Calculations on silicon contacted by amorphous Ti0.50Si0.50 (sample 1) with B in place of Si at site 1 of plane 5 (4 neighboring Si atoms) with r2SCAN (VASP, relaxed, k points: 4) yield an impurity segregation energy from the bulk of -0.556 eV, a change in n-type Schottky barrier height of 0.866 eV and a volume change on adding the dopant of -11.3 Å^3. Calculations on a-Ti0.50Si0.50/Si (wide contact sample 7, dopant: Sn_Si, plane 3, site 1, NN: 4 Si) with r2SCAN (VASP, relaxed, force limit: 0.01, spin orbit: False) yield an impurity segregation energy from the bulk of 0.128 eV, a change in n-type Schottky barrier height of -0.0525 eV and a volume change on adding the dopant of 5.62 Å^3. Calculations on B for Si in plane 2 (site 2, with 1 Ti, 1 Ge and 2 Si as neighbours) at a contact of amorphous Ti0.50(Si,Ge)0.50 on Si0.5Ge0.5, sample 6 with PET-MAD (a learned potential, unrelaxed) yield an impurity segregation energy from the bulk of 0.0971 eV. With r2SCAN (our DFT code, on VASP's structure), we obtain for Ga for Si in the film (site 6, with 7 Ti as neighbours) at a contact of amorphous Ti0.50Si0.50 on Si, sample 15 an impurity segregation energy from the bulk of -0.185 eV and a change in n-type Schottky barrier height of -0.0452 eV. Calculations on the Sb_Si point defect with 4 Ti, 2 Ge and 1 Si neighbours in amorphous Ti0.50(Si,Ge)0.50 at its contact with the Si0.5Ge0.5 substrate (site 2 of sample 21) with r2SCAN (VASP, relaxed) yield an impurity segregation energy from the bulk of -1.28 eV, a change in n-type Schottky barrier height of 0.213 eV and a volume change on adding the dopant of 6.80 Å^3. With HSE06+SOC, we obtain for Se for Si in plane 4 (site 2, with 2 Ge and 2 Si as neighbours) at a contact of amorphous Ti0.50(Si,Ge)0.50 on Si0.5Ge0.5, sample 13 an impurity segregation energy from the bulk of -1.51 eV and a change in n-type Schottky barrier height of -0.792 eV. Calculations on substitutional P on Si site 5 (1 Ti and 4 Si neighbours) in plane 1 of the a-Ti0.50Si0.50/Si contact (wide sample 6) with r2SCAN (VASP, relaxed, k points: 3) yield an impurity segregation energy from the bulk of -0.431 eV, a change in n-type Schottky barrier height of -0.0448 eV and a volume change on adding the dopant of -4.48 Å^3. With r2SCAN (VASP, relaxed), we obtain for substitutional In on Ge site 3 of plane 3, with 2 Ge and 2 Si nearest neighbors, in sample 3 of an amorphous Ti0.50(Si,Ge)0.50 contact to Si0.5Ge0.5 an impurity segregation energy from the bulk of -0.336 eV, a change in n-type Schottky barrier height of 0.226 eV and a volume change on adding the dopant of -1.04 Å^3. Calculations on silicon contacted by amorphous Y0.33Si0.67 (sample 4) with As in place of Si at site 1 of plane 1 (4 neighboring Si atoms) with HSE06+SOC yield an impurity segregation energy from the bulk of -0.683 eV and a change in n-type Schottky barrier height of -0.261 eV. With r2SCAN (VASP, relaxed), we obtain for Ga for Si in plane 1 (site 2, with 1 Ti, 1 Ge and 3 Si as neighbours) at a contact of amorphous Ti0.50(Si,Ge)0.50 on Si0.5Ge0.5, wide sample 9 an impurity segregation energy from the bulk of -0.522 eV, a change in n-type Schottky barrier height of 0.0466 eV and a volume change on adding the dopant of -0.478 Å^3. Calculations on silicon contacted by amorphous Ti0.50Si0.50 (sample 15) with Sb in place of Si at site 1 of plane 2 (4 neighboring Si atoms) with HSE06+SOC yield an impurity segregation energy from the bulk of -0.421 eV and a change in n-type Schottky barrier height of -0.343 eV. With PET-MAD (a learned potential, unrelaxed), we obtain for the sulfur dopant occupying germanium site 1, surrounded by 1 Ti, 3 Ge and 1 Si, in the film of an a-Ti0.50(Si,Ge)0.50-on-Si0.5Ge0.5 contact (sample 1) an impurity segregation energy from the bulk of -1.05 eV. Calculations on silicon contacted by amorphous Ni0.50Si0.50 (sample 4) with Sb in place of Si at site 3 of plane 4 (4 neighboring Si atoms) with r2SCAN (VASP, relaxed) yield an impurity segregation energy from the bulk of -0.633 eV, a change in n-type Schottky barrier height of -0.974 eV and a volume change on adding the dopant of 8.51 Å^3. Calculations on S substituting for Ge on the film side of the interface between Ge and amorphous Ti0.50Ge0.50 (sample 2, site 1, coordinated by 1 Ti and 5 Ge) with PET-MAD (a learned potential, unrelaxed) yield an impurity segregation energy from the bulk of -1.23 eV. With PET-MAD (a learned potential, unrelaxed), we obtain for C in a void of the film (site 1, with no as neighbours) at a contact of amorphous Ti0.33Si0.67 on Si, sample 4 an impurity segregation energy from the bulk of 2.28 eV. With r2SCAN (VASP, relaxed), we obtain for a-Ti0.50Si0.50/Si (wide contact sample 6, dopant: Al_Si, plane 4, site 6, NN: 4 Si) an impurity segregation energy from the bulk of -0.58 eV, a change in n-type Schottky barrier height of 0.371 eV and a volume change on adding the dopant of 3.52 Å^3.